Computed values

[r²SCAN] cubic Be3AsN (Pm-3m): formation energy from the elements = -0.24 eV atom⁻¹
[r2SCAN+U] triclinic Ba6Mo5O20(BO3) (P-1): density ρ = 4.70 g/cm3, energy relative to the most stable decomposition products = 40 meV/atom